{"formula": "CoF2(110)", "case": "reaction Co* + 2 F* + HCl(g) → Co vacancy + CoFCl(g) + HF(g) at a top Co atom (originally bonded to 5 F), cell area 1.25 nm²", "xc": "HSE06-D3(BJ)//r²SCAN+rVV10", "remark": "r2SCAN+rVV10 missed its lab check on which materials etch", "overall reaction energy per atom removed [eV]": 3.67}
{"formula": "hexagonal TaN", "sg": "P-62m", "case": "dissolved Be, chemical-potential range limited by precipitation of the pure elements or by vacancies forming spontaneously, without other compounds as competing phases", "xc": "r²SCAN", "remark": "this method missed its lab check; may not be converged with the cell's size; this route is in doubt", "equilibrium activation energy of diffusion by Ta vacancies, from its most stable site (Ta-rich) [eV]": 7.09, "equilibrium activation energy of diffusion by Ta vacancies, from its most stable site (N-rich) [eV]": 4.39}
{"formula": "Si(100)-(2×1):H with one H on each dimer atom", "case": "etch step (*Si)SiBr3 + Br(g) → *Si• + SiBr4(g) (Br• breaking the last Si-Si back bond; once the site has reacted with 2 HBr), cell area 1.18 nm²", "xc": "HSE06-D3(BJ)//r²SCAN+rVV10", "remark": "not checked against measurements; the path was followed in a higher electronic state; without the halogen atom's spin-orbit coupling", "reaction energy (from the separated reactants to the adsorbed products, before desorption) [eV]": -1.85}
{"formula": "hydroxylated m-ZrO2(-111) at a bridging OH coverage of 4.5 nm⁻²", "case": "O atom (bonded to C) of intact adsorbed CO, at a coverage of 0.75/nm²", "xc": "r²SCAN ΔSCF on r²SCAN+rVV10 geometries", "remark": "not checked against measurements; less sure, as electrons probably drifted into a level that the hole pulls down", "core-level O 1s binding-energy shift (relative to O bonded to C in gaseous CO) [eV]": -2.40, "final-state (screening) part of the O 1s shift (relative to O bonded to C in gaseous CO) [eV]": -2.85}
{"formula": "SiH3Cl* dissociation to SiH3* + Cl* over Cl-precovered (8.0 nm⁻²), Si-terminated tetragonal WSi2(112)", "case": "A = 1.24 nm²", "xc": "harmonic transition-state theory on RPBE//rev-vdW-DF2", "remark": "the surface itself rearranges; the layer has a lower arrangement that the search missed; may include a further rebuilding of the surface; the reactant is unbound in this method, so this means little", "log10 of the forward rate constant in s⁻¹ (200 °C)": -20.0, "log10 of the forward rate constant in s⁻¹ (300 °C)": -14.6, "log10 of the forward rate constant in s⁻¹ (400 °C)": -10.7}
{"formula": "bimolecular gas-phase exchange SiHCl3 + BBr3 → SiHBrCl2 + BBr2Cl", "xc": "PW6B95-D3(BJ)//ωB97X-D3(BJ)", "remark": "not checked against measurements", "reaction enthalpy at 298 K [kJ/mol]": -5.0}
{"formula": "formation of NH3 and AlFCl2(H2O) from HF and AlCl2(NH2)(H2O) in aqueous solution", "case": "1 mol dm⁻³ in pure water, undissociated forms, no explicit solvent", "xc": "LC-ωPBE-D3(BJ)/SMD//B3LYP-D4", "remark": "checked against only a few measurements; the continuum hydrates HF too weakly", "Gibbs energy of reaction at 25 °C [kJ/mol]": -12.4}
{"formula": "TiN", "sg": "Fm-3m", "case": "ordered alloy with Si on 1 of 8 Ti sites, neutral Ti7SiN8 cell of symmetry Fm-3m, in tension along [100], other stresses relaxed", "xc": "r²SCAN", "true tensile stress (at 1% tensile strain) [GPa]": 5.17, "true tensile stress (at 2.5% tensile strain) [GPa]": 11.9, "true tensile stress (at 5% tensile strain) [GPa]": 20.8, "true tensile stress (at 7.5% tensile strain) [GPa]": 27.1, "true tensile stress (at 10% tensile strain) [GPa]": 31.2, "true tensile stress (at 12.5% tensile strain) [GPa]": 33.3}
{"formula": "H3PO4/H3O⁺ pathway for Si–N cleavage of the SiO_xN_y model cluster Si(OSiH3)3-NHSiH3 in water", "case": "3 extra explicit H2O, [preassociated etchant] = 1 M, associative mechanism", "xc": "r²SCAN-D4/SMD//B3LYP-D4", "remark": "this method missed its lab check; the change with temperature is unreliable; ωB97M-V's Si-N barriers are far below those from measured etch rates", "log10 of the Eyring rate per bond in s⁻¹ (80 °C, 1 mol/L of preassociated etchant)": 4.2, "log10 of the Eyring rate per bond in s⁻¹ (160 °C, 1 mol/L of preassociated etchant)": 3.8}
{"formula": "the reaction Si3H8* → SiH3SiHSiH3* + H* on Si-terminated NbSi2(10-12) precovered with 7.8 CH3 per nm²", "case": "1.53 nm² cell", "xc": "harmonic transition-state theory on RPBE//rev-vdW-DF2", "remark": "the surface itself rearranges; it may split as it lands; the barrier may be too high, as the path starts above the reactants' lowest state; the layer rearranges into a higher form than its reference, and a lower one may exist; may include a further rebuilding of the surface; the reactant is unbound in this method, so this means little", "log10 of the forward rate constant in s⁻¹ (200 °C)": -14.4, "log10 of the forward rate constant in s⁻¹ (300 °C)": -10.1, "log10 of the forward rate constant in s⁻¹ (400 °C)": -7.0}
{"formula": "cubic Ni3Si", "sg": "Pm-3m", "case": "vacancy-assisted Zn migration, substitutional on the Ni site, paired with a Ni vacancy, chemical potentials limited by the elemental phases or spontaneous vacancy formation, competing compounds neglected", "xc": "optB86b-vdW on r²SCAN geometries", "remark": "the same calculation in r2SCAN missed its lab check; an upper bound; diffusion in real samples may be far faster", "activation energy of diffusion with equilibrium vacancies (Ni-rich) [eV]": 2.39, "activation energy of diffusion with equilibrium vacancies (Si-rich) [eV]": 1.79}
{"formula": "an intermediate of the gas-phase ligand exchange Rh(hfac)(CO)2 + BH3 → RhH(CO)2 + BH2OC(CF3)(CHC(CF3)(O))", "case": "singlet, with both the old and the new bonds; hfac: hexafluoroacetylacetonate", "xc": "PW6B95-D3(BJ)//ωB97X-D3(BJ)", "remark": "not checked against measurements", "enthalpy at 298 K relative to the separated reactants [kJ/mol]": -63.9}
{"formula": "the gas-phase dissociative electron attachment e⁻ + SbH(iPr)2 → SbH(iPr)⁻ + iPr", "xc": "ωB97M-V//ωB97X-D3(BJ)", "remark": "not checked against measurements", "thermochemical threshold energy at 0 K [eV]": 0.99}
{"formula": "3C-SiC", "sg": "F-43m", "case": "Cu on Si's site, 3C polytype, charge -2, spin 1/2, about C1 symmetry, nucleus: C with 3 Si at 1.80 to 1.82 Å and 1 Cu at 2.04 Å, 2.04 Å from the atom with the most spin", "xc": "r²SCAN on HSE06 geometries", "remark": "in a test radical the isotropic part was over 25% off the all-electron value", "isotropic ¹³C hyperfine coupling a [MHz]": 13.7, "axial ¹³C hyperfine coupling b (A∥ = a + 2b) [MHz]": 6.39}
{"formula": "IrSi", "sg": "Pnma", "case": "Li on Ir's site", "xc": "r²SCAN", "remark": "not checked against measurements", "solution energy (against bulk Li and bulk Ir) [eV]": 0.49}
{"formula": "protolytic elimination of HF from HfF4 + HBr to form HfBrF3 in the gas phase", "xc": "CCSD(T)//ωB97X-D3(BJ)", "remark": "the same calculation in ωB97M-V missed its lab check on transition metals' reaction enthalpies", "reaction enthalpy at 298 K [kJ/mol]": 21.5}
{"formula": "tetragonal KNbO3(001) film (space group P4mm) between two short-circuited NbO2-terminated SrNbO3(001) electrodes", "case": "17 cation planes thick, ending in KO, cubic perovskite SrNbO3 strained to fit the film, started as one domain, polarity named as it started", "xc": "TASK on r²SCAN+rVV10 geometries", "remark": "the same calculation in HSE06 missed its lab check; the film split into two opposed domains, so its polarization and field are only means; sensitive to the k-mesh; carriers spilled into the film in r2SCAN+rVV10, so barriers and fields reflect a pinned band edge, not the interface; rough, as the potential in the film isn't linear", "electron barrier (interface that the polarization points away from) [eV]": -0.44, "electron barrier (interface that the polarization points toward) [eV]": -0.42, "hole barrier (interface that the polarization points away from) [eV]": 2.84, "hole barrier (interface that the polarization points toward) [eV]": 2.83}
{"formula": "a-Ta3N5", "case": "reaction Ta-N + HCl → Ta-Cl + H-N of one molecule with one Ta-N bond, one typical reaction site, bond length 2.06 Å, first shell of the attacked Ta: 5 N, of the leaving N: 4 Ta at 100°, 112° and 134° to the bond", "xc": "r²SCAN on r²SCAN+rVV10 geometries", "remark": "the same calculation in r2SCAN+rVV10 missed its lab check on reaction energies; a learned potential made the glass; other bonds change too; the search is unsure in glasses with a metal; the molecule splits at another bond first; the attacked bond doesn't fully break", "reaction energy (from the free gas and the empty glass, negative if favourable) [eV]": 2.31}
{"formula": "gas-phase ion-pair formation e⁻ + PdCl2(tmeda) → PdCl2⁻ + tmeda⁺ + e⁻", "case": "tmeda: tetramethylethylenediamine", "xc": "PBE0-D3(BJ)//ωB97X-D3(BJ)", "remark": "not checked against measurements", "thermochemical threshold energy at 0 K [eV]": 5.93}
{"formula": "wurtzite AlN", "sg": "P63mc", "case": "W on Al's site, charge 0, spin 3/2, about Cs symmetry, nucleus: W with 4 N at 2.00 to 2.18 Å, part of the defect and with the most spin", "xc": "PBEsol on HSE06 geometries", "remark": "transition-metal guests' couplings missed their lab check; the ground state is unsure; the orbital term is left out, and may be large; the isotropic part lacks core polarization", "axial ¹⁸³W hyperfine coupling b (A∥ = a + 2b) [MHz]": 17.9}
{"formula": "the reaction (CH3)3CNH2* → CH3C(CH2)(CH3)NH2* + H* on Co(0001)", "xc": "rev-vdW-DF2", "remark": "this method missed its lab check", "activation barrier from the adsorbed reactant [eV]": 0.83, "energy of the transition state relative to the gas-phase reactant [eV]": -0.30}
{"formula": "pristine (110) face of RuAl", "case": "ordered monolayer of the carboxylic acid C7H6O2 (R-COOH → RCOO* + ½ H2, R = phenyl), 3.99 molecules/nm², 2 per cell", "xc": "rev-vdW-DF2", "remark": "this kind of calculation missed its lab check; r2SCAN+rVV10's magnetism here may be an artefact; such changes were mostly too negative", "change in work function on coating [eV]": -1.53}
{"formula": "trigonal Cu2Al3", "sg": "P-3m1", "case": "free-standing 1 nm thick (0001) film, atomic layers: 10, termination: Al on Cu (both surfaces), as-cut outer layer spacing: 0.95 Å", "xc": "RPBE on rescaled r²SCAN geometries", "remark": "not checked against measurements", "excess energy over the bulk crystal (0 K) [eV/atom]": 0.203, "excess energy per nominal surface area (0 K) [J/m²]": 1.08}
{"formula": "selenium substituting for silicon with added hydrogen close to the interface between SiO2 and Si(001)", "case": "d_int = 3.7 Å (in Si, from interface #1)", "xc": "r²SCAN", "remark": "one site in one model; not checked against measurements", "binding energy (positive if bound) relative to interstitial H 7.1 Å into the Si (Fermi level at the VBM of Si) [eV]": 1.35, "binding energy (positive if bound) relative to interstitial H 7.1 Å into the Si (Fermi level at mid-gap of Si) [eV]": 1.76, "binding energy (positive if bound) relative to interstitial H 7.1 Å into the Si (Fermi level at the CBM of Si) [eV]": 1.67}